DFT results

cubic Si (elemental silicon) in Fd-3m, cleavage along a (111) plane doped with In at Si sites, indium sheet concentration 1.95/nm², equivalent to 1 in every 4 primitive planar cells, neutral supercell, split at an interlayer distance of 2.36 Å by PBEsol on rescaled r2SCAN geometries (remark: not checked against measurements; may depend on the slab's thickness; less certain, as the guest may lift the face's reconstruction) -> segregation energy per In atom from the bulk to the relaxed fracture surface (negative for an embrittler) -1.32 eV, change in relaxed work of separation ΔW_sep/W_sep,0 relative to the pure crystal -14.5 %, ideal work of separation to form two relaxed surfaces 2.42 J m-2